1. *TaBr5 → *TaBr4 + *Br on TaSi2(10-12) (Si-terminated): optB88-vdW//rev-vdW-DF2 (remark: this method puts whole depositions too far uphill) reaction energy (each species adsorbed separately) -0.78 eV
2. Al(CH3)2Cl adsorbed on the Mo(321) surface: r²SCAN+rVV10//rev-vdW-DF2 (remark: the same calculation in rev-vdW-DF2 missed its lab check; some starts fell apart, so it may be short-lived) adsorption energy (negative if bound) -3.13 eV, formation energy (against Al(s), CH4(g), HCl(g) and H2(g)) -2.91 eV
3. α-cristobalite SiO2(101) with 4.9 single silanols per nm², N atom (in C16H41N4Nb; bonded to 2 C and Nb) of reacted Nb(NtBu)(NEt2)3 (turned into C16H41N4Nb (with H2 from the slab, on O)), coverage 0.61 per nm²: r²SCAN on r²SCAN+rVV10 geometries (remark: other products may be lower) Bader charge of N (ground state) -1.21 e, Bader charge of N (with the core hole, counting its charge) -1.18 e, adsorbate's gain of Bader electrons with the core hole (which overstates the charge transfer) 0.15
4. gas-phase dissociative ionization e⁻ + Hf(MeCp)(NMe2)2 → Hf(MeCp)(NMe2) + NMe2⁺ + 2 e⁻: ωB97M-V//ωB97X-D3(BJ) (remark: not checked against measurements; a ground state's spin is unsure; spin-contaminated; the ion is taken intact, though it has a lower isomer) thermochemical threshold energy at 0 K 12.70 eV
5. amorphous indium zinc oxide with an atomic In:Zn ratio of 1:5, In atom (with a share of the trapped electrons; neighbours O at 2.09, 2.22, 2.23 and 2.31 Å; nearest metal In at 2.80 Å; 2.11 Å from the defect) at an O vacancy holding one H (charge -1; as H on metal; the missing O was bonded to 3 In; nearest metals In at 2.1 Å, In at 2.1 Å, In at 2.3 Å, In at 3.5 Å and Zn at 3.5 Å): r²SCAN (remark: such values missed their lab check, which had only other elements; a learned potential made the glass; it may ionize in a larger cell; metals trap two of the electrons, and in HSE06 such forms are almost never as stable as charge +1) quadrupole coupling C_Q of ¹¹⁵In -182 MHz, field-gradient asymmetry η 0.88
6. vitreous Ta2O5, one H2 molecule, at one cell's lowest site, centred 2.59 Å from the nearest atom of the undisturbed glass, closest contact H to O 2.36 Å: r²SCAN+rVV10 (remark: not checked against measurements; a learned potential made the glass) solution energy (from the free gas, negative if bound) -0.10 eV, zero-point correction to the solution energy 0.09 eV
7. aqueous cleavage of the Si-N bond of Si(NHSiH3)2F-NHSiH3 (a cluster model of silicon nitride) by water (helped by NH4⁺), 3 further explicit waters, etchant at 1 mol/L, associative path: ωB97M-V/C-PCM//B3LYP-D4 (remark: this method missed its lab check; the change with temperature is unreliable; ωB97M-V's Si-N barriers are far below those from measured etch rates) log10 of the Eyring rate per bond in s⁻¹ (80 °C, 1 mol/L of etchant) -1.2
8. beta-silicon nitride, nitrogen antisite on the silicon site (N(Si)), charge 0, spin 1/2, about C1 symmetry, nucleus: Si with 4 N at 1.71 to 1.85 Å, 2.99 Å from the atom with the most spin: DD-PBE0 on HSE06 geometries (remark: the isotropic part lacks core polarization) isotropic ²⁹Si hyperfine coupling a -13.2 MHz, axial ²⁹Si hyperfine coupling b (A∥ = a + 2b) -1.78 MHz
9. formation of NH2* and C* from CNH2* on the Si-terminated (021) facet of TiSi2 in the C49 structure (axis convention a < c < b): harmonic transition-state theory on rev-vdW-DF2 (remark: this method missed its lab check on barriers) log10 of the forward rate constant in s⁻¹ (200 °C) 8.6, log10 of the forward rate constant in s⁻¹ (300 °C) 9.5, log10 of the forward rate constant in s⁻¹ (400 °C) 10.1, log10 of the backward rate constant in s⁻¹ (300 °C, per site at unit coverages) -4.6
10. free-standing HfO2 slab (parent phase: monoclinic P21/c, orientation: (001), cation layers: 8), with 2 H2O taken up on each face per 26 Å² cell: HSE06 on r²SCAN+rVV10 geometries (remark: this method missed its lab check; sensitive to the arrangement of H; the k-mesh can miss a band edge) ionisation energy (from the bulk band edge, mean of both faces) 7.00 eV
11. the gas-phase dissociative ionization e⁻ + BMe2(NEtMe) → BMe(NEtMe)⁺ + CH3 + 2 e⁻: B2GP-PLYP-D3(BJ)//ωB97X-D3(BJ) (remark: not checked against measurements) thermochemical threshold energy at 0 K 9.72 eV
12. Si(100)-(2×1) with H-Si-Si-H surface dimers (one H per dimer atom), tricarbonyl(1,3-cyclohexadiene)ruthenium adsorbed, 1.18 nm² cell: ωB97M-V//r²SCAN+rVV10 (remark: not checked against measurements) molecular adsorption energy (negative if bound) -0.58 eV
13. monoclinic HfO2(010) between Mo(110) electrodes, model's 44 Mo atoms bonded to 14 Mo in the electrode in a stack: PBEsol on r²SCAN geometries (remark: atoms' shifts narrowly missed their lab check; one small model of the interface) mean initial-state Mo 3d binding-energy shift (relative to the mean line inside the electrode) -0.02 eV, lowest initial-state Mo 3d binding-energy shift (relative to the mean line inside the electrode) -0.09 eV, highest initial-state Mo 3d binding-energy shift (relative to the mean line inside the electrode) 0.03 eV
14. phosphosilicate glass (PSG) with P:Si = 1:8 (Si32P4O74 model), reaction Si-O + HF → Si-F + H-O of one molecule with one Si-O bond, at one 1.61 Å bond picked as typical, with the attacked Si bonded to 4 O, and the leaving O to 2 Si at an angle of 162° to the bond: rev-vdW-DF2 on r²SCAN+rVV10 geometries (remark: barely checked against measurements; the glass is a bond-switching model; probably about 0.2 eV too low, to judge by coupled cluster on molecules; a higher saddle may lie on the way) transition-state energy (relative to the free gas and the empty glass) 1.23 eV, activation barrier (from the molecule's lowest state beside the bond) 1.89 eV
15. gaseous SiMe2Cl2, name: dichlorodimethylsilane: r²SCAN-D4//ωB97X-D3(BJ) (remark: not checked against measurements) vertical ionization energy 10.26 eV, adiabatic ionization energy 9.92 eV
16. Al segregant at the Σ11 (332)[1-10] STGB in fcc Cu, substituting for Cu 1.1 Å from the boundary plane, one solute atom per 1.20 nm²: r²SCAN (remark: this method missed its lab check) segregation energy from a substitutional site in bulk Cu (negative if bound) -0.01 eV
17. elementary step HCHO* → CH2* + O* at the Co/Si-terminated (100) surface of CoSi: rev-vdW-DF2 C-O distance in the transition state (breaking bond) 1.97 Å, magnitude of the transition state's imaginary frequency (rigid slab) 371 cm-1, net Bader charge on the adsorbate in the transition state -1.30 e, zero-point correction to the forward barrier -0.03 eV
18. c-boron nitride, interstitial hydrogen atom (H(i)), charge -1, C3v symmetry, local vibrational mode: the highest of 2, mainly a stretch of B-H: HSE06 at r²SCAN's lattice (remark: rough, as the stretch pulls hard on its neighbours) harmonic wavenumber 2705 cm-1
19. amorphous-phase In2O3, O atom (bonded to 4 In; 2.70 Å from the defect) at an O vacancy holding two H (charge +2; as one H on metal and a hydroxyl; the missing O was bonded to 4 In; nearest metals In at 2.1 Å, In at 2.5 Å, In at 2.8 Å, In at 2.9 Å and In at 3.5 Å): HSE06 on r²SCAN geometries (remark: such values missed their lab check; a learned potential made the glass) quadrupole coupling C_Q of ¹⁷O -2.54 MHz
20. TiCuGe (Pnma), r2SCAN structure, axes b < a < c: r²SCAN+SOC mean Fermi velocity 2.52 ×10⁵ m/s
21. a-Al2O3 (7.2 OH/nm²), reaction O-H* + Ru(EtCp)2 → O-Ru(EtCp)* + EtCpH (Ru(EtCp)2 = bis(ethylcyclopentadienyl)ruthenium) at a full inhibitor layer of butylphosphonic acid (bound by BuPO3H2 + OH* → PC4H10O3* + H2O; 5.4 per nm²), less one molecule per cell,, 1.11 nm² cell: rev-vdW-DF2//r²SCAN+rVV10 (remark: not checked against measurements; a structure isn't fully relaxed; from a constrained structure, not a true saddle; one patch of a glass that a learned potential made; the reference layer relaxed to a lower form; the slab has a lower form) transition-state energy (relative to the separated reactants) 5.84 eV, activation barrier (from the adsorbed state) 6.57 eV, shift of the transition-state energy by the inhibitor (inhibited less uninhibited surface, each at its best site) 4.90 eV
22. gaseous TaCl5(PMe3)⁻, doublet, anion of: pentachloro(trimethylphosphine)tantalum: ωB97X-D3(BJ) largest Cl-Ta-P angle 174 degrees
23. gaseous Ru(PF3)4, name: tetrakis(trifluorophosphine)ruthenium: ωB97M-V without VV10//ωB97X-D3(BJ) dipole moment 1.61 D
24. L12 Al3Zr(111) under a thin melt-quenched Al2O3 layer, layer of 52 atoms per nm², mean of 2 samples, 116 Å² surface cell: r²SCAN + Boltzmann transport (remark: this method missed its lab check on pure metals; a learned potential made the layer; a wider cell would probably scatter more) diffuseness 1 - p of electron scattering (share of drift momentum lost, 0 if specular) 0.619, added resistivity times thickness per surface of a thick film 10.86 μΩ cm nm